Simulation summary

r2SCAN+rVV10 on r2SCAN geometries run on an extra Li atom in amorphous HfO2, Fermi level at mid-gap (remark: not checked against measurements; a learned potential made the glass) finished: energetically favoured charge state = 1 e
HSE06 on r2SCAN geometries run on an extra Sr atom in porous organosilicate glass (SiCOH) with two methyl groups to three Si, Fermi level at mid-gap (remark: not checked against measurements; the glass is a bond-switching model) finished: energetically favoured charge state = 2 e
HSE06 on r2SCAN geometries run on indium phosphide (InP) (F-43m), C substituting for P at the P core of a 30° Shockley partial, Burgers vector 1/6⟨112⟩, line along ⟨110⟩, glide plane (111), core structure: glide set, with its core atoms paired along the line, one defect per 16.7 Å of line (remark: not checked against measurements) finished: most stable charge state at the dislocation core with the Fermi level at mid-gap = -1 e, lowest-formation-energy charge state in the bulk crystal, EF at midgap = -1 e
HSE06 on r2SCAN geometries run on amorphous silicon oxycarbide with 9% C and without H, containing one interstitial Sn atom, Fermi level at the middle of the band gap (remark: not checked against measurements; the glass is a bond-switching model; no lower charge was tried) finished: energetically favoured charge state = 0.00 e
HSE06 on r2SCAN geometries run on Si (Fd-3m), Ir_Si at the 60° perfect dislocation, Burgers vector 1/2⟨110⟩, line along ⟨110⟩, glide plane (111), core structure: glide set, with a 5/7 ring and its core atoms paired along the line, one defect per 15.4 Å of line (remark: not checked against measurements) finished: most stable charge state at the dislocation core with the Fermi level at mid-gap = -1 e, lowest-formation-energy charge state in the bulk crystal, EF at midgap = 1 e, charge transition level ε(0/-1) at the dislocation core, relative to the bulk VBM = 0.45 eV, (+1/0) transition level above the bulk valence band maximum for the defect in bulk material = 0.61 eV, (0/-1) transition level above the bulk valence band maximum for the defect in bulk material = 0.93 eV
HSE06 on r2SCAN geometries run on amorphous Al3O3N with one added Ga atom, Fermi level at the middle of the band gap (remark: not checked against measurements; a learned potential made the glass) finished: energetically favoured charge state = 1 e
HSE06 on r2SCAN geometries run on gallium nitride (GaN) (P63mc), oxygen on the nitrogen sublattice at a threading edge dislocation with b = 1/3⟨11-20⟩, Burgers vector 1/3⟨11-20⟩, line along [0001], glide plane (1-100), core structure: 8 ring, one defect per 10.4 Å of line (remark: not checked against measurements) finished: most stable charge state at the dislocation core with the Fermi level at mid-gap = 1 e, lowest-formation-energy charge state in the bulk crystal, EF at midgap = 1 e, charge transition level ε(+1/-1) at the dislocation core, relative to the bulk VBM = 2.00 eV
HSE06 on r2SCAN geometries run on gallium arsenide (GaAs) (F-43m), Sn substituting for Ga at the Ga core of a 30° Shockley partial, Burgers vector 1/6⟨112⟩, line along ⟨110⟩, glide plane (111), core structure: glide set, with its core atoms paired along the line, one defect per 16.0 Å of line (remark: not checked against measurements) finished: most stable charge state at the dislocation core with the Fermi level at mid-gap = 1 e, lowest-formation-energy charge state in the bulk crystal, EF at midgap = 1 e
PBEsol on r2SCAN geometries run on one Sb atom incorporated in the a-SiC:H network with 42% H, Fermi level at the middle of the band gap (remark: not checked against measurements; the glass is a bond-switching model) finished: energetically favoured charge state = 0.00 e
PBEsol on r2SCAN geometries run on isolated Ni atom dissolved in borosilicate glass (B/Si = 4/15), Fermi level at the middle of the band gap (remark: not checked against measurements; the glass is a bond-switching model) finished: energetically favoured charge state = 1 e
r2SCAN+rVV10 on r2SCAN geometries run on an extra Sr atom in amorphous sp²-bonded BN, Fermi level at mid-gap (remark: not checked against measurements; the glass is a bond-switching model) finished: energetically favoured charge state = 2 e
HSE06 on r2SCAN geometries run on SiC (P63mc), C vacancy at the C-type core of the Frank partial of vacancy character, 4H polytype, b = 1/4[0001], line direction ⟨11-20⟩, fault plane (0001), lowest-energy core found, one defect every 12.3 Å along the line (remark: not checked against measurements) finished: most stable charge state at the dislocation core with the Fermi level at mid-gap = 0.00 e, lowest-formation-energy charge state in the bulk crystal, EF at midgap = 2 e, charge transition level ε(+1/0) at the dislocation core, relative to the bulk VBM = 1.00 eV, (+2/+1) transition level above the bulk valence band maximum for the defect in bulk material = 1.66 eV, (+1/0) transition level above the bulk valence band maximum for the defect in bulk material = 1.70 eV, (0/-2) transition level above the bulk valence band maximum for the defect in bulk material = 2.74 eV
HSE06 on r2SCAN geometries run on C (Fd-3m), Ge on C's site at the perfect 60° dislocation, Burgers vector 1/2⟨110⟩, line along ⟨110⟩, glide plane (111), core structure: glide set, with a 5/7 ring and its core atoms paired along the line, one defect per 10.1 Å of line (remark: not checked against measurements) finished: most stable charge state at the dislocation core with the Fermi level at mid-gap = 0.00 e, lowest-formation-energy charge state in the bulk crystal, EF at midgap = 0.00 e, charge transition level ε(0/-1) at the dislocation core, relative to the bulk VBM = 3.50 eV
PBEsol on r2SCAN geometries run on an extra Ga atom in amorphous Ga2O3, Fermi level at mid-gap (remark: not checked against measurements; a learned potential made the glass) finished: energetically favoured charge state = 3 e
r2SCAN+rVV10 on r2SCAN geometries run on amorphous LaAlO3 with one added Ag atom, Fermi level at the middle of the band gap (remark: not checked against measurements; a learned potential made the glass) finished: energetically favoured charge state = 1 e